Calculated properties

With r2SCAN meta-GGA, we obtain for tetragonal Bi₂OSe₂ (P4/nmm) an electronic permittivity by r2SCAN of 16.73.
With r2SCAN meta-GGA, we obtain for tetragonal SnCa₃Te₄ (P4/mmm) an electronic permittivity by r2SCAN of 11.93.
Calculations on monoclinic ordered CuGa₀.₅Al₀.₅SeS (C2) with r2SCAN meta-GGA yield an electronic permittivity by r2SCAN of 7.32.
Calculations on orthorhombic ordered Mg₀.₅Hg₀.₅Se (Pmn2₁) with r2SCAN meta-GGA yield an electronic permittivity by r2SCAN of 6.76.
Calculations on monoclinic In₂Rb₂As₂O (C2/m) with r2SCAN meta-GGA yield an electronic permittivity by r2SCAN of 6.47.
With r2SCAN meta-GGA, we obtain for orthorhombic Sr₃As₄ (Fdd2) an electronic permittivity by r2SCAN of 9.56.
Calculations on beta-lutetium disilicate with r2SCAN meta-GGA yield an electronic permittivity by r2SCAN of 3.10.
With r2SCAN meta-GGA, we obtain for tetragonal silver aluminum ditelluride (I4̄2d) an electronic permittivity by r2SCAN of 7.58.
With r2SCAN meta-GGA, we obtain for orthorhombic rubidium perchlorate (Pnma) an electronic permittivity by r2SCAN of 2.23.
Calculations on tetragonal BeGeAs₂ (I4̄2d) with r2SCAN meta-GGA yield an electronic permittivity by r2SCAN of 11.09.
With r2SCAN meta-GGA, we obtain for monoclinic LaYO₄ (Cm) an electronic permittivity by r2SCAN of 4.04.
Calculations on monoclinic ordered Sb₂Te₁.₅Se₁.₅ (P2₁/m) with r2SCAN meta-GGA yield an electronic permittivity by r2SCAN of 20.48.
Calculations on rhombohedral aluminium selenate (R3̄) with r2SCAN meta-GGA yield an electronic permittivity by r2SCAN of 2.75.
With r2SCAN meta-GGA, we obtain for CuGeON (Pmc21) an electronic permittivity by r2SCAN of 5.20.
With r2SCAN meta-GGA, we obtain for orthorhombic MgSiAsP (I2₁2₁2₁) an electronic permittivity by r2SCAN of 8.19.
With r2SCAN meta-GGA, we obtain for orthorhombic CdAsP (Pna2₁) an electronic permittivity by r2SCAN of 9.67.
With r2SCAN meta-GGA, we obtain for BaCaGa4O8 (P-31m) an electronic permittivity by r2SCAN of 3.37.
Calculations on monoclinic AlCuTeS (Cc) with r2SCAN meta-GGA yield an electronic permittivity by r2SCAN of 7.43.
Calculations on hexagonal NaK₂As (P6₃/mmc) with r2SCAN meta-GGA yield an electronic permittivity by r2SCAN of 6.15.
With r2SCAN meta-GGA, we obtain for monoclinic AlCuTeSe (Cc) an electronic permittivity by r2SCAN of 7.88.
Calculations on monoclinic SnCdCu₂Te₂Se₂ (C2) with r2SCAN meta-GGA yield an electronic permittivity by r2SCAN of 14.68.
With r2SCAN meta-GGA, we obtain for orthorhombic CuNa₂P (Cmcm) an electronic permittivity by r2SCAN of 8.89.
With r2SCAN meta-GGA, we obtain for orthorhombic yttrium orthoborate (Cmcm) an electronic permittivity by r2SCAN of 3.34.
With r2SCAN meta-GGA, we obtain for sulvanite-type copper tantalum selenide (P4̄3m) an electronic permittivity by r2SCAN of 6.80.